First-principles data

With r2SCAN, we obtain for Ba3OS2 (P-3m1, No. 164) (P3m1 ordering, 17% unlike pairs) a formation energy of -2.5 eV atom⁻¹. With r2SCAN, we obtain for Ba2CuLiP2 (P-6m2, No. 187) a formation energy of -1.0 eV atom⁻¹. Calculations on As2Mg (Cmce, No. 64) with TM yield a formation energy of -0.3 eV atom⁻¹. With rMS-RPBEl, we obtain for Au3GeMg4 (R-3m, No. 166) a formation energy of -0.5 eV atom⁻¹. With PET-MAD-S 1.6 (machine-learned potential), we obtain for LiAgAl2Se4 (I-42m) a formation energy of -1.0 eV atom⁻¹. As measured, CoSi2 (Fm-3m) has a formation enthalpy of -24.6 kcal/mol (298 K). With RPA@r2SCAN, we obtain for CoSi2 (C2/m) (remark: doubtful: it includes the strain energy of another functional's geometry) a formation energy of -0.2 eV atom⁻¹. Calculations on Au2LaSbZn (P4/nmm, No. 129) with r2SCAN yield a formation energy of -0.7 eV atom⁻¹. Calculations on BLiN2Zn (I-4m2, No. 119) with RPA@r2SCAN yield a formation energy of -0.7 eV atom⁻¹. Calculations on Rb2Ge2PAs (P3m1) with SOGGA11 yield a formation energy of -0.1 eV atom⁻¹. Calculations on ScTe (P63/mmc) with PET-OMAD-S (machine-learned potential) yield a formation energy of -1.2 eV atom⁻¹. Calculations on MgNi5Sn (P4/mmm) with PBEsol yield a formation energy of 0.0 eV atom⁻¹. Calculations on Mo2CrRuN4 (P-3m1) with PBEsol yield a formation energy of -0.4 eV atom⁻¹. Calculations on BPd3Sc (Pm-3m, No. 221) with PET-OMat-S (machine-learned potential) yield a formation energy of -0.5 eV atom⁻¹. Calculations on O2SrZn (P4/mmm, No. 123) with optB88-vdW yield a formation energy of -2.3 eV atom⁻¹. With N12, we obtain for Ni6Au2Sn4BiSb (P1) (remark: doubtful: it includes the strain energy of another functional's geometry) a formation energy of -0.2 eV atom⁻¹. With PET-MAD-S 1.6 (machine-learned potential), we obtain for As2Bi3Ga7Sb2 (R3m, No. 160) a formation energy of -0.2 eV atom⁻¹. Calculations on HfIr7 (Fm-3m) with LDA yield a formation energy of -0.4 eV atom⁻¹. Calculations on Hf2OTi (Cc, No. 9) with MACE-MPA-0 (machine-learned potential) yield a formation energy of -1.4 eV atom⁻¹. With PBEsol, we obtain for InSbTe2 (Fd-3m, No. 227) a formation energy of -0.2 eV atom⁻¹. Calculations on Ag5Co (P4/mmm, No. 123) with MACE-MPA-0 (machine-learned potential) yield a formation energy of 0.2 eV atom⁻¹. Calculations on AgI4Li2Na (Aem2, No. 39) with PBEsol yield a formation energy of -1.1 eV atom⁻¹. With rev-vdW-DF2, we obtain for Ga2Si4O11 (P-1) a formation energy of -2.6 eV atom⁻¹. With HSE06, we obtain for GdCoGe3 (Pmn21) a formation energy of -0.4 eV atom⁻¹. With SCAN, we obtain for Al3Cu2IrPt3 (Pmm2, No. 25) (remark: doubtful: it includes the strain energy of another functional's geometry) a formation energy of -0.3 eV atom⁻¹. With HSE06, we obtain for As2K2Si (Ibam, No. 72) (remark: doubtful: it includes the strain energy of another functional's geometry) a formation energy of -0.5 eV atom⁻¹. With vdW-DF-C09, we obtain for Ag3LaSi2Zn (Amm2, No. 38) (remark: doubtful: it includes the strain energy of another functional's geometry) a formation energy of -0.3 eV atom⁻¹. With PBEsol, we obtain for CoCuSn3 (P6_3mc, No. 186) a formation energy of -0.1 eV atom⁻¹. Calculations on Ru3Ti5 (Im-3m, No. 229) with HSE06 yield a formation energy of -0.7 eV atom⁻¹. With PBEsol, we obtain for Ag2OPd (Cmcm, No. 63) a formation energy of -0.1 eV atom⁻¹. Calculations on BiCu6SbSn2 (P-6m2, No. 187) with BLYP (remark: doubtful: it includes the strain energy of another functional's geometry) yield a formation energy of 0.4 eV atom⁻¹. Calculations on AlInN4Sc2 (Cm, No. 8) with PET-OMAD-S+D3(BJ) (machine-learned potential) yield a formation energy of -1.4 eV atom⁻¹. Calculations on NbSSe2Te3Zr2 (Cm, No. 8) with rVV10 yield a formation energy of -0.9 eV atom⁻¹.